Formula; System; Functional; Remark; Solution energy (taking up wurtzite ZnO and giving off rutile TiO2) [eV per Zn]; ΔE_vac(doped) − ΔE_vac(undoped) with ΔE_vac taken as dopant-side face minus far face [eV]
a free-standing (101) film of 6 cation layers cut from anatase (I41/amd) TiO2; 2×1 cell, bare, doped with 1 Zn for Ti and 1 O vacancy per 39 Å² cell, dopants in the outermost cation layer; r2SCAN on r2SCAN+rVV10 geometries; not checked against measurements; 0.743; -0.16